Simulation summary

crystal & symmetry & system & theory & result \\
\hline
cadmium antimonide CdSb$_{2}$ & P-3m1, trigonal & - & TM & density of states within about 0.2 eV of the Fermi energy 0.404 states/eV per atom; Fermi velocity averaged over the Fermi surface 9.021 10⁵ m/s \\
rhombohedral Sb2Te3 & R-3m & +1.2% shear strain between [11-20] and [1-100] & HSE06+D3 & mean distance to the closest neighbouring atom 3.009 Å; minimum first-shell distance around Te 2.975 Å; maximum first-shell bond length around tellurium 3.150 Å \\
rubidium tantalum bromide RbTaBr$_{6}$ & R-3m, rhombohedral & - & HSE06 & D$_{calc}$ 4.061 g/cm^3; mean distance to the closest neighbouring atom 2.656 Å; cell parameter a 10.84 Å; lattice constant c 8.984 Å; mean first-shell distance at the Br site 2.512 Å \\
ordered Cd$_{0.75}$Mg$_{0.25}$S$_{0.5}$Te$_{0.5}$ & Pmm2, orthorhombic & +1.6% biaxial strain parallel to (100) & r2SCAN & maximum first-shell bond length around magnesium 2.775 Å; ε$_{zz}$ (z normal to the (100) plane) -1.480 % \\
COSe & R3m, rhombohedral & in the COS lattice & MACE-MPA-0+D3(BJ) (machine-learned potential) & C$_{11}$ 15.38 GPa; C$_{12}$ 12.45 GPa; C$_{13}$ 6.48 GPa; C$_{33}$ 27.40 GPa; C$_{44}$ -0.22 GPa \\
La$_{2}$Fe$_{2}$O$_{3}$S$_{2}$ & I4/mmm, tetragonal & AFM, alternating (101) planes & MVS & computed bandgap 0.23 eV \\
Y$_{3}$PdNiCuGa$_{3}$ & P-6, hexagonal & - & r2SCAN & enthalpy of formation -0.71 eV/atom \\
Zn2V3MnO8 & R-3m & -1.5% biaxial strain in the (0001) plane & PBEsol+DMFT & maximum long-time d-shell magnetic moment in the paramagnetic phase 4.555 μ_B; max. instantaneous d moment 4.608 μ_B \\